Relaxed structures from a DFT study of the reaction Si-H + HCl → Si-Cl + H2 of one molecule with one Si-H bond in silicon-rich hydrogenated amorphous silicon nitride (SiN:H) with 13% H (modelled as Si52N56H16)

They can include metastable forms, forms that only their symmetry keeps from distorting, and reference structures, such as a clean host or a free molecule. Many lattices were held, and may come from another functional. Learned potentials proposed many of the starting structures, and made any amorphous part.

A cell of the film with the gas or its products, at a minimum along the reaction's path (1 Cl, 17 H, 56 N and 52 Si atoms), relaxed in r2SCAN+rVV10:
126
Lattice="10.9977 -0.0205 -0.093 -0.0211 11.4647 -0.0557 -0.0921 -0.0551 11.6884" pbc="T T T"
N 9.84 7.175 -0.037
N 7.213 10.752 0.023
Si 2.052 4.713 0.189
N 1.193 1.119 0.343
N 2.984 8.414 0.321
Si 5.175 3.732 0.371
Si 8.843 11.127 0.418
Si 5.839 11.37 0.872
N 8.844 1.35 0.967
Si 7.782 2.749 1.027
Si 7.434 5.639 0.957
Si 8.804 8.179 1.018
Si 4.562 8.549 1.013
H 4.44 2.702 1.147
N 8.654 4.28 1.122
N 5.765 5.114 1.349
Si 1.539 8.291 1.288
N 0.952 9.939 1.268
N 9.284 9.791 1.629
N 3.041 4.772 1.709
N 4.886 10.137 1.675
Si 1.08 1.535 2.021
N 7.999 6.953 2.044
N 0.758 3.286 2.155
Si 10.142 4.102 2.195
Si 4.451 5.744 2.264
N 4.322 7.488 2.392
Si 10.759 10.238 2.4
N 10.851 0.493 2.6
Si 9.397 1.318 2.617
N 6.875 2.599 2.563
Si 6.605 0.922 2.918
N 10.27 5.659 2.921
N 1.596 7.726 2.911
Si 2.191 3.907 2.993
Si 4.259 10.894 3.128
N 9.483 2.917 3.243
N 8.209 0.447 3.443
Si 8.675 6.225 3.478
Si 2.709 1.105 3.64
Si 3.166 8.069 3.631
Si 0.682 6.436 3.748
Si 7.893 3.271 3.821
H -0.029 9.597 3.788
N 4.595 5.401 3.939
N 7.539 4.94 3.962
N 1.783 5.164 4.031
N 5.505 0.312 4.139
N 3.054 2.776 4.097
N 3.539 9.652 4.082
H 6.702 8.255 4.555
Si 6.023 5.099 4.846
Si 3.169 5.645 4.888
N 8.969 7.136 4.944
Si 8.43 0.743 5.106
N 2.285 0.307 5.179
N 2.972 7.287 5.168
N 7.869 2.383 5.309
H 9.843 0.607 5.482
N 5.517 3.598 5.574
Si 10.537 6.552 5.645
Si 3.08 10.312 5.622
Si 3.806 3.19 5.674
Si 7.423 7.562 5.652
H 9.494 9.586 5.801
N 7.426 11 5.758
Si 5.833 0.062 5.856
H 10.216 5.148 6.044
N 6.452 6.216 6.117
H -0.052 10.624 6.086
H 0.682 2.136 6.193
N 3.239 4.718 6.264
Si 6.724 2.832 6.501
N 4.543 10.598 6.51
Si 1.81 1.263 6.563
Si 2.223 7.651 6.675
N 2.078 9.349 6.673
Si 8.423 10.024 6.686
N 6.069 1.371 6.994
N 3.245 2.152 6.966
H 9.527 2.666 7.037
N 0.578 7.146 7.042
N 7.615 8.549 7.041
Si 0.649 10.201 7.282
H 9.718 2.267 7.637
Si 3.923 5.307 7.72
Si 6.247 5.529 7.723
N 7.09 3.978 7.759
N 1.422 0.19 7.886
N 3.257 6.917 7.859
N 8.877 11.013 8.042
H 8.252 0.318 8.258
H 7.98 3.928 8.251
Si 4.58 10.488 8.288
N 10.685 9.276 8.371
Si 5.612 1.114 8.639
Si 0.017 7.599 8.642
Si 6.909 8.317 8.559
Si 3.657 2.443 8.659
N 5.241 8.9 8.729
H 9.784 6.788 8.783
N 3.501 4.125 8.93
N 6.819 6.642 8.995
Si 3.997 7.743 9.176
Si 2.478 11.395 9.173
Si 9.41 10.035 9.343
H 6.798 1.254 9.523
N 7.964 9.048 9.715
N 2.652 1.597 9.803
Cl 10.792 2.89 9.807
N 1.013 7.484 10.068
N 4.502 6.349 10.188
N 1.771 10.324 10.327
Si 2.316 8.651 10.399
H 6.773 2.881 10.522
Si 3.746 4.83 10.487
Si 6.146 6.58 10.69
H 9.215 6.979 10.788
N 9.957 10.762 10.839
Si 1.54 2.352 10.931
Si 7.22 9.04 11.298
N 6.522 2.881 11.504
N 5.759 8.155 11.529
Si 0.658 10.881 11.521
H 4.902 0.551 11.631
Si 0.433 6.743 11.583

A cell of the film after the reaction, with the volatile product taken out (1 Cl, 15 H, 56 N and 52 Si atoms), relaxed in r2SCAN+rVV10:
124
Lattice="10.9977 -0.0205 -0.093 -0.0211 11.4647 -0.0557 -0.0921 -0.0551 11.6884" pbc="T T T"
N 9.852 7.188 -0.077
N 7.227 10.763 -0.016
Si 2.051 4.719 0.135
N 1.184 1.138 0.283
Si 5.185 3.738 0.334
N 2.999 8.426 0.281
Si 8.857 11.137 0.381
Si 5.857 11.382 0.838
N 8.857 1.359 0.935
Si 7.447 5.648 0.919
Si 7.795 2.759 1.001
Si 8.817 8.191 0.98
Si 4.577 8.561 0.974
H 4.452 2.711 1.115
N 8.668 4.29 1.085
Si 1.554 8.303 1.248
N 0.967 9.952 1.225
N 5.778 5.122 1.308
N 9.299 9.803 1.592
N 4.903 10.148 1.638
N 3.05 4.78 1.658
Si 1.094 1.55 1.965
N 8.013 6.963 2.006
N 0.772 3.299 2.107
Si 10.157 4.114 2.154
Si 4.462 5.753 2.22
N 4.335 7.497 2.352
Si 10.776 10.251 2.36
N 6.897 2.609 2.544
N 10.871 0.506 2.556
Si 9.417 1.33 2.583
Si 6.627 0.931 2.886
Si 2.205 3.917 2.947
N 10.286 5.671 2.879
N 1.61 7.738 2.87
Si 4.275 10.905 3.091
N 9.506 2.929 3.207
N 8.232 0.463 3.418
Si 8.692 6.236 3.439
Si 2.721 1.115 3.595
Si 3.181 8.08 3.591
Si 0.698 6.447 3.708
H -0.01 9.611 3.747
Si 7.924 3.28 3.801
N 7.56 4.949 3.925
N 4.612 5.406 3.895
N 1.8 5.174 3.987
N 3.552 9.663 4.042
N 5.523 0.321 4.102
N 3.069 2.785 4.052
H 6.717 8.264 4.516
Si 6.041 5.106 4.804
Si 3.187 5.652 4.845
N 8.985 7.148 4.904
N 2.292 0.321 5.137
Si 8.457 0.755 5.082
N 2.989 7.294 5.127
N 7.922 2.402 5.302
H 9.868 0.601 5.456
N 5.541 3.601 5.529
Si 3.826 3.195 5.629
Si 10.553 6.562 5.605
Si 7.439 7.57 5.613
Si 3.09 10.326 5.582
N 7.442 11.012 5.722
Si 5.848 0.071 5.818
H 9.509 9.595 5.766
H 10.231 5.159 6.003
H -0.037 10.632 6.048
N 6.468 6.222 6.078
H 0.675 2.143 6.184
N 3.261 4.725 6.22
Si 1.818 1.273 6.527
Si 6.747 2.842 6.467
N 4.555 10.609 6.47
Si 2.239 7.658 6.634
N 2.092 9.356 6.63
Si 8.437 10.034 6.649
N 3.257 2.161 6.922
N 6.083 1.382 6.954
N 0.595 7.155 7.002
N 7.63 8.558 7.002
Si 0.665 10.208 7.243
N 7.107 3.986 7.728
Si 3.94 5.314 7.678
Si 6.264 5.538 7.686
N 1.444 0.193 7.846
N 3.274 6.923 7.818
N 8.893 11.025 8.003
H 8.272 0.334 8.222
H 8.003 3.946 8.214
Si 4.596 10.495 8.247
N 10.697 9.285 8.331
Si 6.924 8.325 8.52
Si 5.626 1.122 8.598
Si 3.672 2.45 8.616
Si 0.032 7.609 8.601
H 9.799 6.796 8.743
N 5.255 8.906 8.688
N 3.517 4.132 8.888
N 6.834 6.651 8.957
Si 4.011 7.749 9.136
Si 2.498 11.401 9.133
Si 9.423 10.045 9.303
H 6.811 1.262 9.484
Cl 10.796 2.819 9.623
N 7.977 9.058 9.675
N 2.671 1.603 9.761
N 1.027 7.495 10.028
N 4.516 6.355 10.151
N 1.785 10.334 10.286
Si 3.758 4.835 10.446
Si 2.331 8.661 10.358
H 6.785 2.87 10.495
Si 6.16 6.588 10.652
H 9.228 6.998 10.747
Si 1.516 2.359 10.848
N 9.967 10.769 10.8
Si 7.234 9.052 11.259
N 6.534 2.884 11.477
Si 0.445 6.755 11.541
N 5.772 8.165 11.489
Si 0.667 10.891 11.476
H 4.917 0.565 11.6

A cell of the film with the gas or its products, at a minimum along the reaction's path (1 Cl, 17 H, 56 N and 52 Si atoms), relaxed in r2SCAN+rVV10:
126
Lattice="10.9977 -0.0205 -0.093 -0.0211 11.4647 -0.0557 -0.0921 -0.0551 11.6884" pbc="T T T"
N 9.844 7.217 -0.098
N 7.225 10.777 -0.055
Si 2.035 4.722 0.096
N 2.993 8.429 0.248
N 1.206 1.136 0.268
Si 5.178 3.751 0.303
Si 8.854 11.154 0.352
Si 5.853 11.395 0.8
N 8.855 1.378 0.903
Si 7.444 5.661 0.901
Si 4.57 8.572 0.94
Si 7.786 2.773 0.976
Si 8.809 8.21 0.964
H 4.445 2.724 1.083
N 8.654 4.304 1.084
Si 1.548 8.305 1.216
N 0.96 9.953 1.195
N 5.769 5.139 1.277
N 3.038 4.796 1.624
N 9.29 9.826 1.566
N 4.895 10.161 1.597
Si 1.097 1.56 1.938
N 8.007 6.979 1.984
N 0.766 3.31 2.077
Si 10.151 4.124 2.135
Si 4.449 5.767 2.186
N 4.328 7.512 2.32
Si 10.773 10.263 2.329
N 10.87 0.518 2.526
N 6.888 2.616 2.514
Si 9.417 1.341 2.552
N 1.604 7.747 2.841
Si 6.625 0.936 2.851
Si 2.197 3.933 2.914
N 10.281 5.684 2.852
Si 4.268 10.916 3.052
N 9.503 2.936 3.185
N 8.229 0.471 3.38
Si 8.686 6.246 3.412
Si 2.718 1.132 3.566
Si 3.172 8.093 3.56
Si 0.692 6.46 3.681
H -0.016 9.622 3.717
Si 7.916 3.287 3.769
N 7.555 4.958 3.896
N 4.602 5.427 3.862
N 3.059 2.802 4.02
N 1.793 5.187 3.959
N 3.542 9.677 4.004
N 5.523 0.316 4.064
H 6.705 8.275 4.495
Si 6.032 5.115 4.765
Si 3.179 5.669 4.815
N 8.977 7.16 4.875
Si 8.452 0.758 5.045
N 2.301 0.338 5.112
N 2.98 7.311 5.099
N 7.911 2.404 5.264
H 9.864 0.615 5.419
N 5.527 3.603 5.466
Si 3.09 10.336 5.549
Si 3.818 3.21 5.591
Si 10.544 6.579 5.578
Si 7.431 7.577 5.585
N 7.448 11.001 5.678
Si 5.85 0.056 5.774
H 9.533 9.605 5.763
H 10.225 5.176 5.978
N 6.461 6.226 6.046
H -0.032 10.698 6.029
H 0.687 2.158 6.166
N 3.255 4.739 6.187
Si 6.718 2.836 6.41
N 4.561 10.594 6.434
Si 1.836 1.292 6.503
Si 2.227 7.678 6.604
N 2.081 9.377 6.595
Si 8.441 10.039 6.624
N 6.076 1.369 6.899
N 3.272 2.177 6.891
N 0.58 7.181 6.975
N 7.639 8.557 6.978
Si 0.673 10.252 7.215
Si 3.924 5.327 7.649
Si 6.245 5.532 7.646
N 7.049 3.967 7.675
N 1.467 0.222 7.83
N 3.257 6.936 7.79
N 8.865 11.043 7.98
H 8.215 0.326 8.2
H 7.927 3.871 8.181
Si 4.613 10.486 8.213
N 10.709 9.343 8.302
Si 6.939 8.315 8.497
Si 5.643 1.123 8.551
Si 3.698 2.456 8.588
Si 0.022 7.666 8.563
H 9.739 6.955 8.679
N 5.268 8.891 8.657
N 3.513 4.138 8.856
N 6.868 6.626 8.936
Si 4.005 7.755 9.107
Si 2.526 11.41 9.113
Si 9.422 10.073 9.276
H 6.837 1.277 9.425
H 8.692 5.349 9.479
Cl 9.584 4.404 9.587
N 2.737 1.598 9.749
N 7.99 9.054 9.652
H 0.3 2.538 9.939
N 1.003 7.519 9.996
N 4.519 6.36 10.111
Si 2.323 8.671 10.328
N 1.792 10.346 10.258
Si 3.749 4.843 10.416
H 6.784 2.878 10.466
Si 6.154 6.591 10.635
H 9.275 7.175 10.685
Si 1.509 2.339 10.789
N 9.968 10.793 10.772
Si 7.233 9.063 11.233
N 6.53 2.9 11.447
Si 0.438 6.762 11.511
N 5.771 8.173 11.459
Si 0.675 10.903 11.452
H 4.916 0.581 11.563

A cell of the film with the gas or its products, at a minimum along the reaction's path (1 Cl, 17 H, 56 N and 52 Si atoms), relaxed in r2SCAN+rVV10:
126
Lattice="10.9977 -0.0205 -0.093 -0.0211 11.4647 -0.0557 -0.0921 -0.0551 11.6884" pbc="T T T"
N 9.846 7.205 -0.102
N 7.228 10.783 -0.05
Si 2.041 4.743 0.098
N 2.992 8.428 0.245
N 1.234 1.125 0.286
Si 5.184 3.758 0.299
Si 8.857 11.158 0.349
Si 5.853 11.4 0.8
N 8.861 1.385 0.896
Si 7.442 5.668 0.888
Si 8.81 8.21 0.949
Si 4.571 8.576 0.936
Si 7.789 2.78 0.97
H 4.449 2.728 1.075
N 8.661 4.309 1.063
Si 1.547 8.305 1.212
N 0.963 9.953 1.196
N 5.771 5.142 1.276
N 3.041 4.799 1.624
N 9.294 9.822 1.556
N 4.895 10.166 1.597
Si 1.1 1.56 1.954
N 8.005 6.984 1.974
N 0.771 3.312 2.075
Si 10.153 4.132 2.126
Si 4.454 5.773 2.186
N 4.33 7.517 2.318
Si 10.772 10.262 2.327
N 10.867 0.518 2.524
Si 9.416 1.348 2.547
N 6.892 2.625 2.509
Si 6.625 0.946 2.849
N 10.28 5.689 2.849
N 1.606 7.749 2.837
Si 2.2 3.937 2.915
Si 4.271 10.921 3.053
N 9.504 2.945 3.176
N 8.23 0.481 3.377
Si 8.686 6.255 3.405
Si 2.725 1.137 3.572
Si 3.173 8.098 3.558
Si 0.691 6.464 3.679
H -0.018 9.622 3.716
Si 7.919 3.298 3.765
N 7.555 4.968 3.89
N 4.603 5.432 3.862
N 3.068 2.807 4.021
N 1.793 5.191 3.958
N 3.546 9.681 4.007
N 5.524 0.33 4.064
H 6.706 8.289 4.487
Si 6.035 5.127 4.766
Si 3.178 5.674 4.815
N 8.976 7.172 4.867
Si 8.458 0.773 5.041
N 2.304 0.343 5.115
N 2.975 7.316 5.097
N 7.918 2.419 5.263
H 9.87 0.627 5.41
N 5.537 3.616 5.477
Si 3.829 3.219 5.594
Si 10.542 6.589 5.574
Si 7.43 7.593 5.579
Si 3.096 10.342 5.551
N 7.452 11.019 5.676
Si 5.856 0.077 5.776
H 9.535 9.619 5.756
H 10.223 5.186 5.969
N 6.461 6.243 6.042
H -0.024 10.703 6.026
H 0.697 2.169 6.165
N 3.256 4.744 6.187
Si 6.737 2.858 6.422
N 4.566 10.616 6.433
Si 1.842 1.299 6.503
Si 2.225 7.684 6.605
N 2.088 9.386 6.601
Si 8.445 10.054 6.619
N 6.092 1.389 6.906
N 3.281 2.182 6.893
N 0.576 7.192 6.972
N 7.633 8.578 6.969
Si 0.676 10.258 7.216
Si 3.931 5.334 7.646
Si 6.253 5.555 7.648
N 7.069 3.995 7.685
N 1.466 0.233 7.832
N 3.26 6.942 7.786
N 8.877 11.06 7.973
H 8.219 0.337 8.193
H 7.953 3.949 8.192
Si 4.613 10.506 8.21
N 10.711 9.352 8.301
Si 6.93 8.34 8.488
Si 5.655 1.136 8.556
Si 3.712 2.465 8.586
Si 0.008 7.671 8.562
H 9.717 6.975 8.679
N 5.258 8.917 8.653
N 3.514 4.145 8.855
N 6.834 6.666 8.922
Si 4.008 7.765 9.102
Si 2.53 11.408 9.107
Si 9.422 10.084 9.271
H 6.844 1.284 9.436
Cl 9.813 4.482 9.412
N 7.979 9.085 9.642
N 2.75 1.597 9.747
H 10.531 3.381 9.667
H 0.321 2.42 9.967
N 1.005 7.52 9.988
N 4.514 6.37 10.114
Si 2.324 8.67 10.323
N 1.797 10.348 10.257
Si 3.755 4.851 10.413
H 6.805 2.939 10.463
Si 6.158 6.605 10.616
H 9.214 6.993 10.731
Si 1.574 2.319 10.83
N 9.975 10.805 10.769
Si 7.232 9.072 11.224
N 6.532 2.903 11.44
Si 0.432 6.769 11.499
N 5.769 8.185 11.451
Si 0.68 10.899 11.453
H 4.918 0.585 11.562

A cell of the film with the gas or its products, at a minimum along the reaction's path (1 Cl, 17 H, 56 N and 52 Si atoms), relaxed in r2SCAN+rVV10:
126
Lattice="10.9977 -0.0205 -0.093 -0.0211 11.4647 -0.0557 -0.0921 -0.0551 11.6884" pbc="T T T"
N 9.88 7.279 -0.02
N 7.219 10.815 -0.028
Si 2.02 4.757 0.129
N 1.168 1.185 0.288
Si 5.167 3.79 0.321
N 3.001 8.515 0.281
Si 8.845 11.192 0.376
Si 5.856 11.439 0.834
N 8.848 1.415 0.934
Si 7.43 5.708 0.918
Si 7.782 2.816 0.999
Si 8.811 8.259 1.004
Si 4.577 8.624 0.971
H 4.437 2.763 1.105
N 8.658 4.347 1.078
Si 1.558 8.37 1.24
N 0.95 10.009 1.221
N 5.763 5.175 1.295
N 3.034 4.832 1.646
N 9.283 9.876 1.602
N 4.909 10.206 1.64
Si 1.086 1.604 1.961
N 7.994 7.021 2.012
N 0.759 3.354 2.105
Si 10.147 4.172 2.154
Si 4.446 5.805 2.205
N 4.334 7.552 2.34
Si 10.767 10.313 2.361
N 6.888 2.666 2.541
N 10.865 0.566 2.567
Si 9.41 1.387 2.584
Si 6.624 0.987 2.885
Si 2.192 3.974 2.939
N 10.275 5.731 2.874
N 1.614 7.804 2.861
Si 4.274 10.967 3.086
N 9.494 2.988 3.206
N 8.226 0.526 3.426
Si 8.681 6.288 3.44
Si 2.711 1.174 3.587
Si 3.187 8.14 3.578
Si 0.694 6.516 3.684
H -0.017 9.662 3.743
Si 7.911 3.337 3.8
N 7.545 5.004 3.92
N 4.598 5.454 3.877
N 3.051 2.843 4.048
N 1.791 5.24 3.971
N 3.552 9.724 4.033
N 5.518 0.382 4.1
H 6.727 8.304 4.505
Si 6.022 5.159 4.792
Si 3.178 5.708 4.829
N 8.98 7.182 4.918
N 2.278 0.373 5.127
Si 8.448 0.822 5.09
N 3.013 7.353 5.109
N 7.905 2.468 5.303
H 9.859 0.671 5.472
N 5.518 3.657 5.52
Si 3.802 3.25 5.625
Si 10.569 6.615 5.579
Si 7.429 7.612 5.615
Si 3.088 10.388 5.571
H 9.471 9.623 5.739
N 7.434 11.083 5.734
Si 5.838 0.136 5.816
H 10.309 5.19 5.931
H -0.063 10.619 6.033
H 0.665 2.195 6.148
N 6.441 6.274 6.069
N 3.234 4.783 6.208
Si 1.795 1.321 6.513
Si 6.723 2.907 6.464
N 4.547 10.674 6.463
Si 2.269 7.725 6.606
N 2.103 9.418 6.627
Si 8.417 10.073 6.637
N 6.063 1.446 6.95
N 3.231 2.214 6.918
N 0.633 7.215 6.959
N 7.594 8.612 6.997
Si 0.649 10.23 7.233
H 9.741 2.867 7.573
N 7.063 4.047 7.73
Si 3.908 5.366 7.67
Si 6.217 5.596 7.675
N 1.392 0.241 7.834
N 3.274 6.989 7.809
N 8.908 11.038 8
H 9.796 2.369 8.128
H 8.288 0.346 8.227
H 7.948 3.997 8.229
Si 4.567 10.571 8.241
N 10.679 9.264 8.324
Si 6.884 8.389 8.516
Si 5.605 1.192 8.594
Si 3.645 2.51 8.614
Si 0.127 7.616 8.577
Cl 9.675 6.145 8.739
N 5.227 8.99 8.693
N 3.473 4.194 8.881
N 6.731 6.724 8.942
Si 4 7.812 9.136
Si 2.486 0.003 9.174
Si 9.414 10.05 9.305
H 6.794 1.325 9.478
N 2.648 1.66 9.748
N 7.961 9.087 9.675
H 0.212 2.674 10.023
N 1.05 7.545 10.033
N 4.468 6.418 10.174
N 1.759 10.395 10.273
Si 3.721 4.89 10.444
Si 2.334 8.737 10.36
H 6.765 2.901 10.49
Si 6.12 6.648 10.648
Si 1.447 2.406 10.818
N 9.952 10.813 10.79
H 9.213 6.971 10.861
Si 7.23 9.099 11.261
N 6.522 2.939 11.473
N 5.763 8.223 11.485
Si 0.651 10.948 11.474
H 4.912 0.623 11.601
Si 0.456 6.808 11.552

A cell of the film after the reaction, with the volatile product taken out (1 Cl, 15 H, 56 N and 52 Si atoms), relaxed in r2SCAN+rVV10:
124
Lattice="10.9977 -0.0205 -0.093 -0.0211 11.4647 -0.0557 -0.0921 -0.0551 11.6884" pbc="T T T"
N 9.878 7.278 -0.021
N 7.218 10.815 -0.027
Si 2.016 4.755 0.127
N 1.162 1.186 0.284
Si 5.165 3.788 0.324
N 3.001 8.512 0.283
Si 8.844 11.191 0.376
Si 5.854 11.439 0.834
N 8.847 1.415 0.933
Si 7.43 5.707 0.919
Si 7.781 2.816 1.001
Si 8.81 8.259 1.003
Si 4.577 8.623 0.973
H 4.436 2.762 1.11
N 8.658 4.347 1.079
Si 1.557 8.368 1.242
N 0.95 10.007 1.222
N 5.763 5.174 1.296
N 3.033 4.831 1.645
N 9.282 9.875 1.602
N 4.907 10.206 1.641
Si 1.085 1.604 1.959
N 7.993 7.021 2.013
N 0.759 3.353 2.104
Si 10.147 4.171 2.154
Si 4.446 5.804 2.206
N 4.333 7.551 2.342
Si 10.766 10.312 2.361
N 6.888 2.666 2.544
N 10.864 0.565 2.565
Si 9.409 1.386 2.583
Si 6.622 0.987 2.886
Si 2.192 3.973 2.939
N 10.276 5.73 2.874
N 1.614 7.804 2.863
Si 4.272 10.966 3.088
N 9.495 2.987 3.206
N 8.225 0.525 3.425
Si 8.682 6.288 3.441
Si 2.708 1.172 3.588
Si 3.187 8.14 3.58
Si 0.695 6.514 3.686
H -0.018 9.662 3.744
Si 7.914 3.335 3.803
N 7.547 5.003 3.922
N 4.6 5.451 3.878
N 3.05 2.841 4.048
N 1.792 5.238 3.972
N 3.55 9.724 4.036
N 5.517 0.381 4.101
H 6.725 8.304 4.506
Si 6.024 5.157 4.793
Si 3.18 5.705 4.83
N 8.98 7.184 4.918
N 2.272 0.374 5.13
Si 8.449 0.817 5.089
N 3.014 7.351 5.111
N 7.912 2.464 5.307
H 9.859 0.659 5.467
N 5.52 3.653 5.52
Si 3.804 3.247 5.625
Si 10.569 6.615 5.58
Si 7.428 7.611 5.616
Si 3.086 10.388 5.574
H 9.473 9.622 5.742
N 7.434 11.079 5.734
Si 5.838 0.133 5.817
H 10.305 5.192 5.933
H -0.061 10.617 6.034
N 6.443 6.272 6.07
H 0.652 2.194 6.179
N 3.237 4.78 6.208
Si 1.792 1.319 6.521
Si 6.726 2.903 6.463
N 4.546 10.673 6.465
Si 2.271 7.722 6.609
N 2.103 9.415 6.628
Si 8.418 10.073 6.639
N 6.064 1.444 6.949
N 3.23 2.212 6.919
N 0.635 7.212 6.961
N 7.596 8.61 7
Si 0.649 10.227 7.235
N 7.075 4.043 7.728
Si 3.912 5.362 7.671
Si 6.223 5.591 7.677
N 1.396 0.234 7.838
N 3.276 6.984 7.811
N 8.911 11.038 8
H 8.305 0.357 8.228
H 7.974 4.008 8.204
Si 4.569 10.568 8.244
N 10.678 9.261 8.324
Si 6.884 8.386 8.517
Si 5.608 1.19 8.594
Si 3.647 2.506 8.615
Si 0.128 7.613 8.578
Cl 9.675 6.144 8.74
N 5.228 8.987 8.694
N 3.476 4.19 8.882
N 6.733 6.721 8.944
Si 4.001 7.808 9.138
Si 2.489 -0.001 9.177
Si 9.415 10.049 9.306
H 6.799 1.325 9.474
N 2.65 1.656 9.749
N 7.96 9.086 9.676
H 0.21 2.665 9.999
N 1.049 7.543 10.035
N 4.469 6.414 10.175
N 1.76 10.391 10.275
Si 3.72 4.887 10.445
Si 2.334 8.734 10.362
H 6.76 2.893 10.493
Si 6.121 6.645 10.65
Si 1.441 2.403 10.81
N 9.951 10.81 10.791
H 9.214 6.979 10.855
Si 7.228 9.099 11.262
N 6.52 2.938 11.476
N 5.762 8.221 11.486
Si 0.65 10.946 11.474
H 4.909 0.622 11.601
Si 0.454 6.806 11.554

A cell of the film with the gas or its products, at a minimum along the reaction's path (1 Cl, 17 H, 56 N and 52 Si atoms), relaxed in r2SCAN+rVV10:
126
Lattice="11.4863 -0.1544 0.0192 -0.1547 11.3908 0.1011 0.0189 0.1016 11.1727" pbc="T T T"
N 4.763 5.598 0.222
Si 7.387 6.912 0.171
Si 5.033 3.85 0.434
Si 2.105 3.246 0.547
H 7.685 5.569 0.699
N 8.938 10.466 0.752
N 1.51 1.652 0.936
Si 0.845 10.057 0.893
N -0.062 6.695 1.022
H 4.205 10.373 0.984
Si 4.733 7.154 1.078
Si 9.414 8.898 1.242
N 6.369 7.602 1.417
N 7.896 1.49 1.456
Si 10.416 5.231 1.702
N 11.075 9.023 1.671
Si 7.986 11.228 1.981
N 4.76 3.46 2.096
N 2.027 3.959 2.076
Si 4.87 10.804 2.229
Si 0.356 7.774 2.311
N 6.54 10.311 2.259
N 1.765 10.667 2.278
H 7.535 3.83 2.372
Si 1.795 0.958 2.579
H 8.223 5.422 2.566
Si 4.833 1.763 2.719
N 2.001 8.019 2.743
N 8.645 8.443 2.705
Si 6.933 8.664 2.683
Si 3.499 4.482 2.844
N 9.158 5.724 2.828
Si 7.773 2.459 2.856
Si 0.51 4.187 2.882
Si 3.394 6.9 2.878
H 8.76 11.222 3.232
N 3.251 1.444 3.515
Si 2.308 9.599 3.506
N 6.323 1.908 3.634
N 4.054 9.882 3.554
Si 9.331 7.193 3.719
N 11.051 7.219 3.774
N 0.53 1.047 3.872
N 9.169 2.349 3.867
Si 10.938 2.313 4.036
N 1.132 4.965 4.326
N 6.414 8.436 4.306
N 4.032 7.272 4.437
H 8.949 2.861 4.728
Si 4.797 8.82 4.681
H 6.65 5.872 4.755
Si 2.632 4.1 4.912
Si 0.408 6.414 4.891
N 1.408 9.899 5.054
Si 3.162 1.864 5.238
Si 0.892 0.079 5.318
Si 6.355 2.144 5.309
N 8.694 7.367 5.331
Si 6.995 7.177 5.383
H 6.864 3.507 5.629
N 10.976 2.828 5.719
N 1.632 7.273 5.681
H 7.318 1.162 5.862
N 4.779 1.806 5.89
Si 3.284 6.716 5.87
N 10.691 5.868 6.075
N 3.177 5.035 6.218
N 2.149 0.875 6.276
N 10.978 -0.05 6.44
Si 1.145 8.725 6.381
N 4.649 9.182 6.375
Si 11.247 4.339 6.652
Si 9.825 7.263 6.653
H 5.089 10.047 6.692
N 10.917 8.598 6.839
Si 10.795 1.611 6.91
N 6.41 7.16 7.045
Si 4.744 7.7 7.301
Si 1.908 5.13 7.414
H 7.764 -0.011 7.595
Si 4.985 1.456 7.573
H 5.11 0.01 7.779
H 10.386 4.191 7.827
H 8.41 4.334 7.759
Si 10.789 10.059 7.822
Si 2.038 1.312 7.998
N 9.509 1.921 8.035
N 1.929 8.724 7.99
N 0.539 2.154 8.065
N 6.469 2.202 8.14
N 7.601 4.757 8.208
N 9.013 7.24 8.207
Si 7.934 1.256 8.318
N 3.574 2.086 8.289
Si 7.456 6.488 8.288
Si 2.335 7.098 8.583
N 2.151 4.242 8.86
N 4.957 4.548 8.901
N 4.085 7.255 8.893
Si 6.455 3.732 8.967
Si 1.27 9.923 9.094
Si 10.792 2.265 9.245
Si 3.607 3.508 9.219
N 9.604 9.949 9.173
N 1.896 0.188 9.371
Si 9.651 8.162 9.589
Si 5.041 6.105 9.735
N 6.655 6.75 9.782
N 1.264 6.461 9.872
Cl 5.906 9.977 9.933
N 8.085 0.954 10.024
N 10.999 3.776 10.018
Si 1.094 4.707 10.125
H 6.642 11.064 10.145
H 8.985 5.279 10.22
N 10.802 0.963 10.364
Si 9.309 11.239 10.396
Si 0.245 7.6 10.621
N 6.508 3.344 10.733
N 1.185 9.11 10.671
Si 0.928 0.67 10.841
N 3.654 3.211 10.906
Si 9.59 4.171 10.99
Si 7.912 2.365 11.109
N 8.815 7.977 11.105
H 4.144 8.154 11.243
